{"formula": "orthorhombic Cu₂FeSiS₄", "sg": "Pmn2₁", "case": "up-up-down-down spin configuration", "xc": "PBEsol+U", "net moment [μB per atom]": 0.00}
{"formula": "tetragonal manganese(II) nitride", "sg": "I4/mmm", "xc": "PBEsol", "net moment [μB per atom]": 1.30}
{"formula": "tetragonal IrCo₂Pd₂", "sg": "P4/n", "xc": "r2SCAN", "net moment [μB per atom]": 1.08}
{"formula": "monoclinic Co₂Pt₅Ni₃", "sg": "C2/m", "case": "under biaxial strain of +0.8% in the (001) plane", "xc": "r2SCAN-L", "net moment [μB per atom]": 0.80}
{"formula": "Mn2Zr2CSn2", "sg": "I4/mmm", "xc": "HSE06", "net moment [μB per atom]": 1.08}
{"formula": "tetragonal Ni₇Pd₉", "sg": "I4/mmm", "xc": "PBEsol", "remark": "doubtful: a reported test of magnetic order or of stability may not show what is said of it", "net moment [μB per atom]": 0.50}
{"formula": "rhombohedral ScTi₂VO₆", "sg": "R3", "case": "ordered R3 structure with 88% unlike-atom pairs", "xc": "HSE06", "remark": "doubtful: the run may have ended in a false, metastable or unconverged electronic or spin state", "net moment [μB per atom]": 0.20}
{"formula": "trigonal BaFeSeO₆", "sg": "P312", "case": "at the lattice parameters of BaFeTeO₆", "xc": "PBEsol", "net moment [μB per atom]": 0.22}